{"compound": "GaN (0001) slab carrying 0.75 Cl per top Ga", "system": "ligand transfer Cl* + Hhfac → hfac* + HCl, which hands hfac to a top Ga atom (originally bonded to 3 N and 2 Cl), 1.05 nm² surface cell", "method": "ωB97M-V//r2SCAN+rVV10", "remark": "r2SCAN+rVV10 missed its lab check on barriers; a higher saddle may lie on the way; a lower path may exist; includes a rearrangement after desorption; the polar slab has an unscreened field", "overall energy barrier, desorption included (largest energy rise from any state to any later state) [eV]": 1.09}
{"compound": "α-Al2O3(0001) slab with a fluorinated surface holding 10.2 F per nm²", "system": "ligand transfer F* + SnCl4 → Cl* + SnFCl3, which hands Cl to a top Al atom (originally bonded to 2 O and 2 F), 1.37 nm² surface cell", "method": "rev-vdW-DF2//r2SCAN+rVV10", "remark": "r2SCAN+rVV10 missed its lab check on barriers; a higher saddle may lie on the way; no saddle was found; the barrier from the intact adsorbed state is unknown; the starting site has a lower form", "overall energy barrier, desorption included (largest energy rise from any state to any later state) [eV]": 0.86}
{"compound": "hydroxylated monoclinic HfO2(-111), with 2.3 terminal OH and 2.3 bridging OH per nm²", "system": "reaction O-H* + (O)2Hf(NEtMe)2* → (O)3Hf(NEtMe)* + HNEtMe (later ligand exchange; following O-H* + Hf(NEtMe)4 → O-Hf(NEtMe)3* + HNEtMe and then O-H* + O-Hf(NEtMe)3* → (O)2Hf(NEtMe)2* + HNEtMe; the grafted Hf is bonded to three O of the surface), 1.31 nm² cell", "method": "RPBE//r2SCAN+rVV10", "remark": "r2SCAN+rVV10 missed its lab check on barriers; a lower path may exist; the path ends above the lowest product, and the step's own rise may be far lower", "overall activation energy, largest rise from any state to a later one, with desorption included [eV]": 1.28}
{"compound": "Si(111):H (1 H per top Si)", "system": "etch step (*Si)SiBr3 + H(g) → *Si• + SiHBr3(g) (H• breaking the last Si-Si back bond), 1.15 nm² surface cell", "method": "HSE06-D3(BJ)//r2SCAN+rVV10 with a ωB97M-V cluster correction", "remark": "r2SCAN+rVV10 missed its lab check on barriers; for an etchant aimed at that atom, though a free one may go elsewhere; no saddle was found; semilocal DFT tends to lower or remove radicals' barriers", "overall activation energy (maximum energy rise from any state to any later state, desorption included) [eV]": 0.45}
{"compound": "hydroxyl-terminated β-Ga2O3(010), 5.8 terminal OH and 5.8 bridging OH per nm²", "system": "reaction O-H* + Ti(OiPr)4 → O-Ti(OiPr)3* + iPrOH (first ligand exchange), 1.37 nm² surface cell", "method": "ωB97M-V//r2SCAN+rVV10", "remark": "r2SCAN+rVV10 missed its lab check on barriers; the path ends above the lowest product, and the step's own rise may be far lower", "overall activation energy, largest rise from any state to a later one, with desorption included [eV]": 1.48}
{"compound": "α-cristobalite SiO2(101) with 4.9 single silanols per nm²", "system": "etch step (*O)3SiF + HF(g) + H2O(g) → (*O)2SiF2 + *OH + H2O(g) (HF breaking the Si-O back bond, with H2O as the proton's relay; biaxially strained by -2%), 1.57 nm² cell", "method": "HSE06-D3(BJ)//r2SCAN+rVV10 with a ωB97M-V cluster correction", "remark": "r2SCAN+rVV10 missed its lab check on barriers; a better way to the gas may need less", "overall activation energy (maximum energy rise from any state to any later state, desorption included) [eV]": 1.48}
{"compound": "inward diffusion of Cl at the Ni-terminated δ-Ni2Si(100) surface", "system": "axes b < a < c, 1.9 Cl atoms/nm², from its most stable site on the surface to that 2.15 to 4.3 Å deep", "method": "BEEF-vdW on rescaled rev-vdW-DF2 geometries", "remark": "not checked against measurements; a whole plane shifted sideways, so it may depend on the slab's size; the saddle leads to a state with a displaced host atom", "effective barrier for the overall process, ZPE not included [eV]": 7.52}
{"compound": "HfF4(100) surface", "system": "ligand transfer F* + Al(CH3)3 → CH3* + AlF(CH3)2, which hands CH3 to a top Hf atom (originally bonded to 6 F; already with 2 CH3 in place of as many F), 1.52 nm² surface cell", "method": "rev-vdW-DF2//r2SCAN+rVV10", "remark": "r2SCAN+rVV10 missed its lab check on barriers; a higher saddle may lie on the way; a lower path may exist; the barrier may be largely the molecule's release from another site; the ligand ends on another atom; the product has a lower form; the saddle covers only part of the step; the saddle may be that of another motion", "overall energy barrier, desorption included (largest energy rise from any state to any later state) [eV]": 2.26}